4H-silicon carbide, defect pair of an oxygen interstitial defect and beryllium replacing silicon, 4H polytype, charge -1, spin 1/2, on the quasi-cubic site of Si, about Cs symmetry, nucleus: Si with 4 C at 1.81 to 1.88 Å, 1.81 Å from the atom with the most spin, mean of 2 alike; HSE06 hybrid DFT; Voronoi spin population of the atom 0.008 electrons; atomic s spin population ρ_s (PAW sphere) -0.004 electrons; p-projected spin magnetization within the atom's PAW sphere -0.011 electrons; d-projected spin magnetization within the atom's PAW sphere 0.013 electrons
monoclinic hafnium oxide, defect pair of sulfur replacing oxygen and lutetium replacing hafnium, charge 0, spin 1/2, on the O site with 3 Hf at a mean 2.08 Å, about C1 symmetry, nucleus: Hf with 6 O at 2.05 to 2.23 Å and 1 S at 2.44 Å, 2.44 Å from the atom with the most spin; r2SCAN on HSE06 geometries (remark: this charge is never the stable one); Voronoi spin population of the atom 0.011 electrons